Calculated properties

When the reaction CH3CH2C(O)CHCCHC* → CH3CHC(O)CHCCHC* + H* on Ru(0001) is calculated with harmonic transition-state theory on rev-vdW-DF2 (remark: this method missed its lab check on barriers), the log10 k_fwd (s⁻¹) at 200 °C is 10.2, the log10 k_fwd (s⁻¹) at 300 °C is 10.7, the log10 k_fwd (s⁻¹) at 400 °C is 11.0 and the log10 of the site-normalized backward rate constant in s⁻¹ at unit coverages, 300 °C is 7.9.
We ran DFT-PBEsol on a rutile cell of 8 TiO2 formula units in which tin replaces 1 of the titanium atoms ((101) film coherently strained to MoO2, space group P1, axes of the ideal rutile cell) (remark: not checked against measurements; for one orientation of the dopants; undoped rutile TiO2 comes out much too soft; includes local shifts around the defects) and found that its mean Ti polar displacement ⟨u_a⟩ is 0.026 Å, its site-averaged Ti polar displacement δ_b is 0.031 Å and its avg. Ti polar shift ∥ c is 0.004 Å.
We ran PBEsol ΔSCF on r2SCAN+rVV10 geometries on a Cl atom (bonded to Mo) of intact adsorbed MoCl5 on bare Mo(110) slab (0.89 nm⁻² coverage) (remark: not checked against measurements; may be in another magnetic state; at best metastable, as a reacted form is lower; a charge-transfer final state, so the main line may lie higher) and found that its Cl 2p3/2 BE shift (after adding the work function of the surface without adsorbates, reference: Cl attached to H in HCl vapor) is -5.51 eV.
When an O vacancy (charge +1; the missing O was bonded to 3 Ga; nearest metals Ga at 2.0 Å, Ga at 2.4 Å, Ga at 2.5 Å, Ga at 3.1 Å and Zn at 3.5 Å) in amorphous Ga-Zn oxide (Ga:Zn = 5:1) is calculated with DFT (r2SCAN) (remark: not checked against measurements; a learned potential made the glass; this form is never the stable one in HSE06), the rms width of the whole ESR spectrum from In, Ga and H hyperfine coupling is 153.7 mT, the overall ESR hyperfine broadening from In, Ga and H nuclei (standard deviation σ, single dominant nucleus excluded) is 6.2 mT and the spin participation number divided by the number of atoms in the cell (N ≈ 170) is 0.020.
When the reaction SiMe3(NMe2) → C5H14NSi* + H* (by C-H scission; SiMe3(NMe2) = (dimethylamino)trimethylsilane) on clean (010) surface of orthorhombic NiSi (Pnma, b < a and b < c) (lateral cell area: 1.13 nm²) is calculated with r2SCAN+rVV10 (remark: not checked against measurements; the slab has a lower form), the ΔE_rxn (separated reactants → adsorbed products, surface annealed) is -1.09 eV.
We ran r2SCAN+rVV10 on polar orthorhombic (Pca21) HfO2 ((001) film at +1% biaxial strain, uniform polarization reversal with the polar and spacer layers swapping roles) (remark: the band's highest image may be no saddle) and found that its volume per cation site (TS) is 33.70 Å^3 and its calculated bandgap (at the transition state) is 5.27 eV.
We ran transition-state theory on optB88-vdW//r2SCAN+rVV10 on tricarbonyl(2,3-dimethylbutadiene)ruthenium adsorbed on amorphous TiO2 with 4.1×10¹⁴ OH/cm² (1.46 nm² supercell, gas pressure 10 Pa) (remark: not checked against measurements; one patch of a glass that a learned potential made) and found that its common logarithm of the fraction of sites occupied by the intact molecule at equilibrium at 250 °C, disregarding reactions is -3.9.
When the reaction [C5H7O2]* + Mo(MeCp)(CO)2(NO) → [C5H7O2]Mo(MeCp)(CO)(NO)* + CO (Mo(MeCp)(CO)2(NO) = dicarbonyl(methylcyclopentadienyl)(nitrosyl)molybdenum) at a full inhibitor layer of acetylacetone (enol) (bound by Hacac + OH* → C5H7O2* + H2O; 3.6 per nm²), less one molecule per cell, on amorphous Al2O3 with 7.2×10¹⁴ OH/cm² (lateral cell area: 1.11 nm²) is calculated with r2SCAN+rVV10 (remark: not checked against measurements; an unconfirmed saddle; one patch of a glass that a learned potential made; the slab has a lower form), the transition-state level, with the zero of energy at the separated reactants is 1.85 eV and the barrier height measured from the adsorbed state is 2.52 eV.